Calculated properties

surface of amorphous HfO2, initially bare, where 2.5 O per nm² are each replaced by 2 Cl, recoil ejection of HfCl from the surface, kick along the outward normal to the group HfCl as a whole with ligands that it shared with its neighbours, which has 3 Hf-O, 3 Hf-Cl and 1 Cl-Hf bonds to the surface and whose Hf lies 3.63 Å below the highest atom, 1.19 nm² cell at 0 K; r2SCAN+rVV10 on r2SCAN geometries (remark: not checked against measurements; a learned potential made the glass); frozen-fragment dissociation energy for loss of neutral HfCl: 19.80 eV